Computed values

Calculations on the reaction cyclo[C(CHCH3)CHCHCHCH]* → cyclo[C(CHCH2)CHCHCHCH]* + H* on Al-terminated RuAl(100) with harmonic transition-state theory on rev-vdW-DF2 (remark: this method missed its lab check on barriers) yield a log10 of the forward rate coefficient in s⁻¹ at 200 °C of 0.6, a log10 of the forward rate coefficient in s⁻¹ at 300 °C of 2.8, a log10 of the forward rate coefficient in s⁻¹ at 400 °C of 4.4, a base-10 logarithm of the per-site reverse rate constant in s⁻¹ at 300 °C and unit coverages of 6.4 and a base-10 logarithm of the reactive sticking coefficient at 300 °C of 0.0. Calculations on the reaction cyclo[CH(SiH)CHCHCHCH]* → cyclo[CH(Si)CHCHCHCH]* + H* on Si-terminated tetragonal MoSi2(112) with harmonic transition-state theory on rev-vdW-DF2 (remark: this method missed its lab check on barriers; the surface itself rearranges; the barrier may be too low, as DFT didn't follow the whole path) yield a log10 of the forward rate coefficient in s⁻¹ at 200 °C of 5.8, a log10 of the forward rate coefficient in s⁻¹ at 300 °C of 7.3, a log10 of the forward rate coefficient in s⁻¹ at 400 °C of 8.3 and a base-10 logarithm of the per-site reverse rate constant in s⁻¹ at 300 °C and unit coverages of 5.3. Calculations on the reaction MoH(EtCp)2* → MoH(EtCp)* + (EtCp)* on Mo(110) with harmonic transition-state theory on optB88-vdW//rev-vdW-DF2 (remark: the same calculation in rev-vdW-DF2 missed its lab check on barriers) yield a log10 of the forward rate coefficient in s⁻¹ at 200 °C of 10.6, a log10 of the forward rate coefficient in s⁻¹ at 300 °C of 11.1, a log10 of the forward rate coefficient in s⁻¹ at 400 °C of 11.4 and a base-10 logarithm of the per-site reverse rate constant in s⁻¹ at 300 °C and unit coverages of 8.8. Calculations on SiI3OH(ads) → SiI2OH(ads) + I(ads) on Si-terminated Mo3Si(110) with harmonic transition-state theory on rev-vdW-DF2 (remark: this method missed its lab check on barriers; the barrier may be too low, as DFT didn't follow the whole path) yield a log10 of the forward rate coefficient in s⁻¹ at 200 °C of 8.7, a log10 of the forward rate coefficient in s⁻¹ at 300 °C of 9.4, a log10 of the forward rate coefficient in s⁻¹ at 400 °C of 9.9, a base-10 logarithm of the per-site reverse rate constant in s⁻¹ at 300 °C and unit coverages of 4.2 and a base-10 logarithm of the reactive sticking coefficient at 300 °C of 0.0. With harmonic transition-state theory on optB88-vdW//rev-vdW-DF2, we obtain for the surface reaction SiI2CH3* → SiICH3* + I* on the Si-terminated PtSi(011) surface (axes b < a < c) (remark: the same calculation in rev-vdW-DF2 missed its lab check on barriers; no saddle, as the path falls straight to the products) a log10 of the forward rate coefficient in s⁻¹ at 200 °C of 9.8, a log10 of the forward rate coefficient in s⁻¹ at 300 °C of 10.3, a log10 of the forward rate coefficient in s⁻¹ at 400 °C of 10.6 and a base-10 logarithm of the per-site reverse rate constant in s⁻¹ at 300 °C and unit coverages of 7.8. With harmonic transition-state theory on r2SCAN+rVV10//rev-vdW-DF2, we obtain for *SiBrI2 → *SiBrI + *I on t-WSi2(112) (tetragonal phase, Si-terminated) (remark: the same calculation in rev-vdW-DF2 missed its lab check on barriers) a log10 of the forward rate coefficient in s⁻¹ at 200 °C of 11.9, a log10 of the forward rate coefficient in s⁻¹ at 300 °C of 11.9, a log10 of the forward rate coefficient in s⁻¹ at 400 °C of 12.0 and a base-10 logarithm of the per-site reverse rate constant in s⁻¹ at 300 °C and unit coverages of 6.6. Calculations on Ru(C2H5)(ads) → Ru(ads) + C2H5(ads) on Ru(10-11) with harmonic transition-state theory on RPBE//rev-vdW-DF2 (remark: an earlier saddle may be higher) yield a log10 of the forward rate coefficient in s⁻¹ at 200 °C of 3.3, a log10 of the forward rate coefficient in s⁻¹ at 300 °C of 4.8, a log10 of the forward rate coefficient in s⁻¹ at 400 °C of 5.8 and a base-10 logarithm of the per-site reverse rate constant in s⁻¹ at 300 °C and unit coverages of 9.4. With harmonic transition-state theory on rev-vdW-DF2, we obtain for the reaction CH3NC(CH3)NCH2* → CH3NC(CH3)NCH* + H* on Rh(111) (remark: this method missed its lab check on barriers) a log10 of the forward rate coefficient in s⁻¹ at 200 °C of 7.5, a log10 of the forward rate coefficient in s⁻¹ at 300 °C of 8.5, a log10 of the forward rate coefficient in s⁻¹ at 400 °C of 9.2, a base-10 logarithm of the per-site reverse rate constant in s⁻¹ at 300 °C and unit coverages of 7.2 and a base-10 logarithm of the reactive sticking coefficient at 300 °C of 0.0. Calculations on the reaction between adsorbed H2O and one oxygen adatom forming 2 surface-bound OH species on the (211) face of iridium with harmonic transition-state theory on rev-vdW-DF2 (remark: this method missed its lab check on barriers) yield a lg(kf/s⁻¹) at 200 °C, site-normalised, unit coverages of 9.3, a lg(kf/s⁻¹) at 300 °C, site-normalised, unit coverages of 9.7, a lg(kf/s⁻¹) at 400 °C, site-normalised, unit coverages of 10.0 and a base-10 logarithm of the per-site reverse rate constant in s⁻¹ at 300 °C and unit coverages of 7.1. With harmonic transition-state theory on rev-vdW-DF2, we obtain for CH4* → CH3* + H* on Hf/N-terminated HfN(100) (remark: this method missed its lab check on barriers; the program warned about an electronic state) a log10 of the forward rate coefficient in s⁻¹ at 200 °C of -0.7, a log10 of the forward rate coefficient in s⁻¹ at 300 °C of 1.4, a log10 of the forward rate coefficient in s⁻¹ at 400 °C of 3.0 and a base-10 logarithm of the per-site reverse rate constant in s⁻¹ at 300 °C and unit coverages of -0.9. Calculations on the formation of MoO2(NH2)* and H* from MoO(NH2)(OH)* on the Mo/N-terminated β-Mo2N(001) slab with harmonic transition-state theory on RPBE//rev-vdW-DF2 yield a log10 of the forward rate coefficient in s⁻¹ at 200 °C of 4.7, a log10 of the forward rate coefficient in s⁻¹ at 300 °C of 6.1, a log10 of the forward rate coefficient in s⁻¹ at 400 °C of 7.2 and a base-10 logarithm of the per-site reverse rate constant in s⁻¹ at 300 °C and unit coverages of -0.9. Calculations on the reaction CH3NC(CH3)NCH2* → CH3CNCH2* + CH3N* on Ni/Si-terminated NiSi(111) with harmonic transition-state theory on RPBE//rev-vdW-DF2 (remark: the surface itself rearranges) yield a log10 of the forward rate coefficient in s⁻¹ at 200 °C of -0.6, a log10 of the forward rate coefficient in s⁻¹ at 300 °C of 1.8, a log10 of the forward rate coefficient in s⁻¹ at 400 °C of 3.4, a base-10 logarithm of the per-site reverse rate constant in s⁻¹ at 300 °C and unit coverages of 0.4 and a base-10 logarithm of the reactive sticking coefficient at 300 °C of -2.6.